First-principles data

F-43m CuI(110) on F-43m GaSb(110) by r2SCAN+rVV10 (remark: not checked against measurements) => ΔE<sub>v</sub> (CuI relative to GaSb) -0.23 eV, ΔE<sub>c</sub> (CuI relative to GaSb) 1.01 eV
film of crystalline WC on amorphous ZrO<sub>2</sub>, with 4.5 interfacial O atoms per nm² by r2SCAN (remark: a learned potential made the glass) => vacuum work function of the separated metal slab 6.170 eV
amorphous Sc0.6Al0.4O1.5 on AlGaAs2 by r2SCAN with hybrid band edges (remark: a learned potential made the glass; this method failed its lab check) => electron barrier height 1.569 eV, hole barrier height 3.147 eV
ErH2/AlGaN2 (000-1) by r2SCAN => interface energy per unit area 0.59 J m⁻²
interface of Na0.5K0.5SbO3 with Na0.5K0.5TaO3 grown on Na0.5K0.5SbO3(001) by a dielectric-dependent hybrid + SOC (remark: this method failed a lab check: barrier for electrons) => ΔE<sub>c</sub> (Na0.5K0.5TaO3 relative to Na0.5K0.5SbO3) 1.839 eV
Bi<sub>2</sub>Al<sub>4</sub>O<sub>9</sub>(100)/InP(110) interface by r2SCAN+rVV10 => W<sub>sep</sub> 0.64 J m⁻², d<sub>min</sub> (film–substrate) 2.10 Å, interfacial dipole -1.21 eV
monolayer phosphorene on NiSi2(111) by r2SCAN+rVV10 (remark: the sheet didn't stay whole) => energy per unit area to separate the interface into unrelaxed slabs 0.744 J m⁻², sheet-to-surface distance 2.546 Å, contact work function 4.569 eV, vacuum level shift on adding the 2D layer -0.015 eV
film of largely disordered HfPb on amorphous Al<sub>2</sub>O<sub>3</sub>, with 7 interfacial O atoms per nm² by r2SCAN (remark: a learned potential made the glass; this method failed its lab check) => effective gate work function φ<sub>m</sub>,eff 4.218 eV
ZrN(100) contact to Cu<sub>2</sub>HgGeS<sub>4</sub>(110) by r2SCAN+rVV10 with HSE06 band edges (remark: this method failed a lab check: a barrier's change between two metals on one substrate) => Schottky barrier height for electrons 0.51 eV, Schottky barrier height for holes 0.58 eV
HfSn–SiGe(001) interface by r2SCAN => interface energy per unit area 0.09 J m⁻²
TiSb2 on 6H-SiC(000-1) by r2SCAN with HSE06 band edges (remark: this method failed its lab check) => Schottky barrier height for electrons 1.17 eV, Schottky barrier height for holes 1.74 eV
GdSi–SiGe(110) interface by r2SCAN => interface energy per unit area 0.78 J m⁻²
ML α-In<sub>2</sub>Se<sub>3</sub> (tetrahedral In down) contacted by Cr(110) by r2SCAN+rVV10 with HSE06 band edges (remark: the sheet didn't stay whole; this method failed a lab check: a barrier's change between two contacts, against spectra) => Schottky barrier height for electrons 0.651 eV, Schottky barrier height for holes 0.886 eV
CdTe(110)/NdPdBi(110) interface by r2SCAN+rVV10 => W<sub>sep</sub> 1.37 J m⁻², d<sub>min</sub> (film–substrate) 2.81 Å, interfacial dipole 0.68 eV
BaO(100)/ZnP<sub>2</sub>(001) interface by r2SCAN+rVV10 with HSE06 band edges => ΔE<sub>v</sub> (BaO relative to ZnP<sub>2</sub>) -0.69 eV, ΔE<sub>c</sub> (BaO relative to ZnP<sub>2</sub>) 0.41 eV
Cd(0001) on N-ended TaN(11−21) (ε-TaN structure) by r2SCAN+rVV10 => W<sub>sep</sub> 1.28 J m⁻², adhesion energy W<sub>ad</sub> (capped at twice the metal's surface energy) 0.92 J m⁻², θ<sub>c</sub> 0 deg, separation between the metal and substrate slabs 2.06 Å
Sb<sub>2</sub>Te(0001)/VB(010) interface by r2SCAN+rVV10 => W<sub>sep</sub> 2.34 J m⁻², d<sub>min</sub> (film–substrate) 2.56 Å, ΔΦ (Sb<sub>2</sub>Te relative to VB) 0.49 eV
Sb<sub>2</sub>O<sub>3</sub>(100) covered by Ni(111) by r2SCAN+rVV10 (remark: this method failed a lab check: a work of adhesion's change between two substrates) => W<sub>sep</sub> 0.78 J m⁻², adhesion energy W<sub>ad</sub> (capped at twice the metal's surface energy) 0.78 J m⁻², θ<sub>c</sub> 133 deg
Cu(001) on ZrO2(−111) (baddeleyite structure) by r2SCAN+rVV10 => separation between the metal and substrate slabs 1.66 Å
F-43m BN(110) on F-43m ZnTe(110) by r2SCAN+rVV10 with HSE06 band edges => ΔE<sub>v</sub> (BN relative to ZnTe) -2.27 eV, ΔE<sub>c</sub> (BN relative to ZnTe) 1.48 eV
NiGe(111) covered by Cu(001) by r2SCAN+rVV10 => W<sub>sep</sub> 2.77 J m⁻², adhesion energy W<sub>ad</sub> (capped at twice the metal's surface energy) 2.77 J m⁻², θ<sub>c</sub> 68 deg, separation between the metal and substrate slabs 1.78 Å
Fd-3m Si(110) on P-4m2 InGaSb2(100) [zincblende (110)] by r2SCAN+rVV10 with HSE06 band edges => ΔE<sub>v</sub> (Si relative to InGaSb<sub>2</sub>) -0.42 eV, ΔE<sub>c</sub> (Si relative to InGaSb<sub>2</sub>) 0.59 eV
TiSi(001)/Pd(111) interface by r2SCAN+rVV10 => W<sub>sep</sub> 4.21 J m⁻², d<sub>min</sub> (film–substrate) 2.28 Å, ΔΦ (TiSi relative to Pd) -1.38 eV
Fm-3m Co2FeAl(100) on Fdd2 Y3Ge5(001) by r2SCAN+rVV10 => W<sub>sep</sub> 4.67 J m⁻², d<sub>min</sub> (film–substrate) 2.34 Å, ΔΦ (Co<sub>2</sub>FeAl relative to Y<sub>3</sub>Ge<sub>5</sub>) -0.17 eV